Calculated properties

With HSE06 (partly with r2SCAN force constants) + T-matrix and Boltzmann transport, we obtain for Mn_i in α-Al2O3 (1 × 10^20 defects per cm^3, each with charge +3 and 2 unpaired electrons, no scattering by free carriers, mean over crystal directions) (remark: the same calculation in r2SCAN missed its lab check on dopants that give free carriers; the defect's scattering is probably a little low; leaves out scattering by the defect's spin or reorientation) a reduction in lattice thermal conductivity at 300 K of 27 % and an extra thermal resistivity at T = 300 K of 10 m K/kW.

With PBEsol (partly with r2SCAN force constants) + T-matrix and Boltzmann transport, we obtain for Si_Zn in zinc-blende ZnSe ([defect] = 1×10²⁰ cm⁻³, q = +2, ignoring scattering from mobile carriers) (remark: the same calculation in r2SCAN missed its lab check on dopants that give free carriers; the defect's scattering is probably a little low) a reduction in lattice thermal conductivity at 300 K of 21 % and an extra thermal resistivity at T = 300 K of 15 m K/kW.

Calculations on Ge_Te in zinc-blende ZnTe ([defect] = 1×10²⁰ cm⁻³, q = -2, ignoring scattering from mobile carriers) with PBEsol (partly with r2SCAN force constants) + T-matrix and Boltzmann transport (remark: the same calculation in r2SCAN missed its lab check on dopants that give free carriers; the defect's scattering is probably a little low; the change in the bonds probably reaches beyond the atoms calculated) yield a reduction in lattice thermal conductivity at 300 K of 22 % and an extra thermal resistivity at T = 300 K of 13 m K/kW.

Calculations on Na on Ga's site in β-Ga2O3 (C2/m) (octahedral Ga site, neutral, 1e20 defects/cm³, averaged over directions) with HSE06 (partly with r2SCAN force constants) + T-matrix and Boltzmann transport (remark: the same calculation in r2SCAN missed its lab check; probably a little high, from the phonon mesh; rough, as an atom is too loosely held to be harmonic) yield a reduction in lattice thermal conductivity at 300 K of 39 % and an extra thermal resistivity at T = 300 K of 39 m K/kW.

With HSE06 (partly with r2SCAN force constants) + T-matrix and Boltzmann transport, we obtain for H_N in zinc-blende BN (neutral charge state, relaxed off-site H, defect density 1e20 cm^-3) (remark: the same calculation in r2SCAN missed its lab check; from a small supercell, whose images affect the defect strongly; rough, as a distortion around the defect is nearly unstable) a reduction in lattice thermal conductivity at 300 K of 66 % and an extra thermal resistivity at T = 300 K of 2.1 m K/kW.

Calculations on interstitial Al in ZnInGaO4 (R3m) (ordered model, charge +3, no free-carrier scattering, 1e20 defects/cm³, averaged over directions) with PBEsol (partly with r2SCAN force constants) + T-matrix and Boltzmann transport (remark: the same calculation in r2SCAN missed its lab check on dopants that give free carriers; the defect's scattering is probably a little low; the real, disordered material conducts heat much less well; probably a little high, from the phonon mesh) yield a reduction in lattice thermal conductivity at 300 K of 38 % and an extra thermal resistivity at T = 300 K of 27 m K/kW.

With PBEsol (partly with r2SCAN force constants) + T-matrix and Boltzmann transport, we obtain for interstitial Cr in 3C-SiC (F-43m) (charge +1, 5 unpaired electrons, no free-carrier scattering, 1e20 defects/cm³) (remark: the same calculation in r2SCAN missed its lab check on dopants that give free carriers; the defect's scattering is probably a little low; leaves out scattering by the defect's spin or reorientation; may not be converged in the phonon mesh) a reduction in lattice thermal conductivity at 300 K of 57 % and an extra thermal resistivity at T = 300 K of 2.7 m K/kW.

With HSE06 (partly with r2SCAN force constants) + T-matrix and Boltzmann transport, we obtain for Ni_i in bixbyite In2O3 (Ia-3) (charge state +2, 2 unpaired electrons, free-carrier scattering neglected, defect concentration 1 × 10²⁰ cm⁻³) (remark: the same calculation in r2SCAN missed its lab check on dopants that give free carriers; the defect's scattering is probably a little low; leaves out scattering by the defect's spin or reorientation) a reduction in lattice thermal conductivity at 300 K of 15 % and an extra thermal resistivity at T = 300 K of 14 m K/kW.

Calculations on Cu on Hf's site in monoclinic HfO2 (P21/c) (charge -2, 1 unpaired electron, Cu relaxed off the site, no free-carrier scattering, 1e20 defects/cm³, averaged over directions) with HSE06 (partly with r2SCAN force constants) + T-matrix and Boltzmann transport (remark: the same calculation in r2SCAN missed its lab check on dopants that give free carriers; the defect's scattering is probably a little low; leaves out scattering by the defect's spin or reorientation; the host's anharmonic force constants fit less well than usual) yield a reduction in lattice thermal conductivity at 300 K of 20 % and an extra thermal resistivity at T = 300 K of 19 m K/kW.

Calculations on Te_Ge in alpha-Ge (1 × 10²⁰ cm⁻³ defects in the +1 charge state, 1 unpaired electron each, excluding scattering by free carriers) with PBEsol (partly with r2SCAN force constants) + T-matrix and Boltzmann transport (remark: the same calculation in r2SCAN missed its lab check on dopants that give free carriers; leaves out scattering by the defect's spin or reorientation; from a small supercell, whose images affect the defect strongly; the host's gap nearly or wholly closes in this functional) yield a reduction in lattice thermal conductivity at 300 K of 30 % and an extra thermal resistivity at T = 300 K of 8.7 m K/kW.

With r2SCAN + T-matrix and Boltzmann transport, we obtain for Fe_Si in zinc-blende GeSi (F-43m) (ordered configuration, -2 charge state, 4 unpaired spins, carrier scattering excluded, defect density 1e20 cm⁻³) (remark: this method missed its lab check on dopants that give free carriers; leaves out scattering by the defect's spin or reorientation; the real, disordered material conducts heat much less well) a reduction in lattice thermal conductivity at 300 K of 63 % and an extra thermal resistivity at T = 300 K of 13 m K/kW.

Calculations on Mg_i in zinc-blende InAs ([defect] = 1×10²⁰ cm⁻³, q = +2, ignoring scattering from mobile carriers) with r2SCAN + T-matrix and Boltzmann transport (remark: this method missed its lab check on dopants that give free carriers; the defect's scattering is probably a little low; the host's gap nearly or wholly closes in this functional) yield a reduction in lattice thermal conductivity at 300 K of 30 % and an extra thermal resistivity at T = 300 K of 18 m K/kW.